Q: What does hybrid DFT (HSE06) give for Be(Al) (site 1 of 3) in monoclinic GaAl5As4Sb2 (P2, no. 3) (1-in-10 replacement)?
A: The substitutional energy is 1.5 eV.

Task: estimate the DFT (r2SCAN) result for Se substituting for Te in Sn4Sb3Te (Cmmm) (1 in 4).
Answer: substitutional energy -0.2 eV

Task: estimate the DFT (r2SCAN) result for Ba substituting for Sr in Sr3FeN3 (P63/m) (1 in 12).
Answer: substitutional energy 0.3 eV

Q: What does vdW-DF3-opt1 give for Se(N) (site 2 of 5) in rhombohedral ordered Hf0.6Zr0.2Ti0.2N (R3m, no. 160) (1-in-20 replacement) (remark: doubtful: it includes the strain energy of another functional's geometry)?
A: The substitutional energy is 5.5 eV.

Task: estimate the DFT (r2SCAN) result for F(O) (site 2 of 2) in tetragonal Cs4O5At (I4, no. 79) (1-in-15 replacement).
Answer: substitutional energy -3.5 eV

Task: estimate the DFT (r2SCAN) result for Se substituting for I in La5Sn3I (P63/mcm) (1 in 4).
Answer: substitutional energy -1.7 eV

Q: What does hybrid DFT (HSE06) give for Pd(Cu) (site 2 of 3) in monoclinic Co2NiCu3Al6 (Cm, no. 8) (1-in-9 replacement) (remark: doubtful)?
A: The substitutional energy is -1.6 eV.

Q: What does r²SCAN+SOC give for Bi(V) in Cr3Si-type V3Ni (1-in-24 replacement) (remark: doubtful: it includes the strain energy of another functional's geometry)?
A: The substitutional energy is 2.0 eV.

Q: What does DFT (r2SCAN) give for Pb(Si) in monoclinic BaAu3Si (P21/m, no. 11) (1-in-6 replacement)?
A: The substitutional energy is 0.8 eV.

Q: What does DFT (r2SCAN) give for Ca(In) in indium antimonide (InSb) (1-in-16 replacement)?
A: The substitutional energy is -0.3 eV.

Task: estimate the MACE-MPA-0 (machine-learned potential) result for Ga(In) in A15 Nb3In (1-in-8 replacement).
Answer: substitutional energy -0.8 eV

Task: estimate the DFT (PBEsol) result for Sb(Bi) in tetragonal LaCu2BiO2Se2 (P4mm, no. 99) (1-in-4 replacement).
Answer: substitutional energy 0.2 eV